compound, space group, system, method, remark, result
gas-phase dissociative electron attachment e⁻ + ZnEt(SiMe3) → Zn(SiMe3) + C2H5⁻, -, -, ωB97M-V//ωB97X-D3(BJ), not checked against measurements, 0 K thermochemical threshold energy 2.96 eV
"bare Ge(100), with buckled dimers (p(2×2))", -, "etch step (*Ge)2(*GeF)GeF → the surface without it + GeF2(g) (GeF2 leaving, with its neighbour's F; once the site has reacted with 1 F2), 1.28 nm² cell", rev-vdW-DF2//r2SCAN+rVV10, r2SCAN+rVV10 missed its lab check on desorption; for the first to leave a perfect terrace, energy change of reaction through to fully separated products 2.37 eV; desorption energy of the product molecule 0.94 eV
single gas-phase pair of neutral Kr and W atoms, -, "lowest state found, E(AB) − E(A) − E(B)", scalar-relativistic LDA, not checked against measurements, energy relative to the separated atoms at R = 0.8 Å 550.7 eV; energy relative to the separated atoms at R = 0.9 Å 342.2 eV; energy relative to the separated atoms at R = 1 Å 217.6 eV
"wurtzite-structure (B4) CoO(0001) with 5.7 bridging OH per nm², standing in for the native oxide of cobalt", -, "reaction RuCp2 → C10H9Ru* + H* (by C-H scission, and then H2O leaves to the gas, taking the surface's OH with it; RuCp2 = bis(cyclopentadienyl)ruthenium), lateral cell area 1.40 nm², under 10 Pa of gas", transition-state theory on optB88-vdW//r2SCAN+rVV10, not checked against measurements; this method nearly closes the oxide's gap, kB T² d ln k_des/dT for the gaseous product at 250 °C 0.82 eV; log10[k_des(product) (s⁻¹)] at 250 °C 8.9
amorphous oxide with a metal composition of In:Ga:Zn = 1:2:1, -, "Ga atom (bonded to 4 O; 3.54 Å from the defect) at an O vacancy (charge 0; the missing O was bonded to 1 In and 2 Ga; nearest metals In at 1.6 Å, Ga at 1.7 Å, Ga at 2.1 Å, Ga at 3.5 Å and Ga at 3.7 Å)", LAK on r2SCAN geometries, such values missed their lab check; a learned potential made the glass, nuclear quadrupole coupling constant C_Q of ⁷¹Ga 16.0 MHz
gaseous CClI⁺, -, "doublet, cation of: chloroiodomethylene", ωB97X-D3(BJ), -, d(C–Cl) 1.582 Å; d(C–I) 1.938 Å; angle between the C–Cl and C–I bonds 138 °
NiAl(110) (clean surface), -, "C atom (in C4H10Ga; bonded to 3 H and C; one of 2 alike) of reacted GaEt3 (split into C4H10Ga (on Al and Ni) and C2H5 (on Al and Ni)), at a coverage of 1.08/nm²", r2SCAN on r2SCAN+rVV10 geometries, other products may be lower, "ground-state q_Bader(C) 0.06 e; atoms-in-molecules (AIM) charge on C with the core vacancy present and its charge counted -1.08 e; ΔN_Bader of the adsorbate (core-hole state minus ground state, overestimates charge transfer) 0.56"
alpha-quartz SiO2, P3221, "Cu on Si's site, charge +1, spin 2, about C2 symmetry, nucleus: O with 2 Si at 1.59 to 1.63 Å, 4.29 Å from the atom with the most spin, mean of 2 alike", PBEsol on HSE06 geometries, "a lower, rearranged state exists", ¹⁷O hyperfine coupling (Axx + Ayy + Azz)/3 -0.18 MHz; ¹⁷O anisotropic hfi parameter (A∥ − a)/2 -2.98 MHz; oxygen-17 quadrupole coupling constant (QCC) -4.69 MHz; ∫(ρ↑ − ρ↓) dV over the atom's Voronoi cell 0.081 electrons
melt-quenched amorphous InGaZnO4 (quench rate 270 K/ps), -, "Ga atom (bonded to 4 O; 3.03 Å from the defect) at an O vacancy holding one H (charge -1; as H on metal; the missing O was bonded to 2 In and 2 Zn; nearest metals Zn at 1.7 Å, Zn at 1.9 Å, In at 2.7 Å, In at 2.7 Å and Ga at 3.2 Å)", r2SCAN, "not checked against measurements; a learned potential made the glass; metals trap two of the electrons, and in HSE06 such forms are almost never as stable as charge +1; includes a lasting rearrangement of the glass; without the cell's charged background, about 0.2 eV higher per unit of positive charge; with the core hole its sign may differ", "Ga 1s binding energy shift in the initial-state approximation, relative to the Ga mean in the pristine film 0.45 eV; initial-state ΔBE(Ga 1s) vs. the same atom without the defect 0.47 eV"
zirconium mononitride (ZrN), "Fm-3m, cubic", "point defect Cl_i, most stable site, Cl takes a site of N and pushes that atom out, Cl next to 4 N and 6 Zr, host N displaced off the lattice sites", r2SCAN, -, partial charge on chlorine from Bader analysis -0.92 e; volume of the Cl atom's Bader basin 15.8 Å3
"aqueous conversion of [Hf(NH2O)(OH)3(H2O)2] (distorted pentagonal bipyramidal, singlet, ligand bound by 1 O on N and 1 amine N) to [Hf(NH2O)(OH)3(H2O)] (trigonal prismatic, singlet, ligand bound by 1 O on N and 1 amine N)", -, "balanced by liquid water; ligand, in any protonation state: hydroxylamine", ωB97M-V/SMD//B3LYP-D4 with no outer waters, not checked against measurements, standard-state Gibbs free energy change (25 °C) 8.3 kJ mol⁻¹
the reaction Ru(acac)(CO)* → Ru(CO)* + acac* on Ru(10-15), -, acac: acetylacetonate, harmonic transition-state theory on optB88-vdW//rev-vdW-DF2, "the same calculation in rev-vdW-DF2 missed its lab check on barriers; the barrier may be too low, as DFT didn't follow the whole path", "log10(k1/s⁻¹), forward step, T = 200 °C 7.4; log10(k1/s⁻¹), forward step, T = 300 °C 8.3; log10(k1/s⁻¹), forward step, T = 400 °C 8.9; log10 of the reverse rate constant in s⁻¹ at 300 °C, per site at unit coverages 7.2"
the reaction WOCl4* → WOCl3* + Cl* on Si-terminated tetragonal WSi2(112), -, -, r2SCAN+rVV10//rev-vdW-DF2, "the same calculation in rev-vdW-DF2 missed its lab check; the barrier may be too low, as DFT didn't follow the whole path; the saddle is mainly another motion than the bond's breaking", transition-state energy relative to the adsorbed reactant 0.26 eV; transition-state energy referenced to the vapor-phase reactant -2.30 eV
niobium metal (Nb), "Im-3m, cubic", "unsupported Ø 1.34 nm nanowire with [110] axial orientation, made, 36 atoms per unit cell", r2SCAN, "this method missed its lab check on elements' work functions; magnetic here, unlike the bulk, perhaps spuriously", electron work function 3.71 eV
vapor-phase ligand metathesis of SiF4 with Al(C2H5)3 giving SiF3CH2CH3 and Al(C2H5)2F, -, -, transition-state theory with Eckart tunneling on r2SCAN-D4//ωB97X-D3(BJ), not checked against measurements, log10(k∞/cm³ molecule⁻¹ s⁻¹) at 100 °C -19.1; log10(k∞/cm³ molecule⁻¹ s⁻¹) at 200 °C -18.3; log10(k∞/cm³ molecule⁻¹ s⁻¹) at 300 °C -17.7; log10(k∞/cm³ molecule⁻¹ s⁻¹) at 400 °C -17.3
CHF3 adsorbed on H-terminated Si(100)-(2×1) with one H per dimer atom, -, "intact molecule, surface coverage 0.85 nm^-2", HSE06-D3//r2SCAN+rVV10, not checked against measurements, binding energy to the surface (negative if bound) -0.16 eV